DFT results

According to LDA, the (110) facet of chalcopyrite As2CdGe (6.3 Å thick layer) has an ionization potential of 5.29 eV.